1. Hg₄SeTe₃ (space group P4̄m2, #115): PET-MAD-S 1.6 (machine-learned potential) volume 34.1 Å³/atom
2. MnO (space group P42/mmc): DFT-PBEsol (remark: not the ground state) lowest optical phonon at the zone centre (negative if imaginary) 202.5 cm⁻¹
3. SrZnO2 (space group Pnma), at 12 GPa: PET-MAD-S 1.6+D3(BJ) (machine-learned potential) lowest optical phonon at the zone centre (negative if imaginary) 63.60 cm⁻¹
4. wurtzite MgSe, +2.4% biaxial strain in the (10-10) plane: GW (G0W0 from r²SCAN) calculated smallest direct gap 4.291 eV; vs expt.: unstrained MgSe (zinc blende, F-43m): band gap = 4.05 eV (300 K)
5. AgInGeTeS₃ (space group P1, #1): PET-OMat-S (machine-learned potential) transverse speed of sound in a polycrystal 1.716 km/s, elastic Debye temperature 188.0 K
6. GaPS2Se2 (space group C2): WC hole mass (harmonic mean over directions) 0.602 m_e
7. Hg₃SSeTe (space group Imm2, #44): PET-OMat-S (machine-learned potential) lowest optical phonon at the zone centre (negative if imaginary) 18.03 cm⁻¹
8. Sr₂PtTeO₆ (space group C2/m, #12): TASK mean electron mass 2.06 m_e
9. Mg₄STe₃ (space group Amm2, #38): DFT-r2SCAN lowest optical phonon at the zone centre (negative if imaginary) 42.72 cm⁻¹
10. C₄F₁₂P₂ (space group P1̄, #2): PET-MAD-S 1.6+D3(BJ) (machine-learned potential) energy of formation -1.54 eV/atom
11. Mo3AlGa2Sb3 (space group Fmm2), -2.4% biaxial strain in the (100) plane, other dimensions held: DFT-r2SCAN (remark: without LO-TO splitting) top optical phonon 359 cm-1
12. CaN₂Cl₂ (space group C2/m, #12), +0.8% biaxial strain in the (001) plane: rVV10 energy relative to the unstrained cell 0.334 meV/atom, mean in-plane stress, positive in tension 0.268 GPa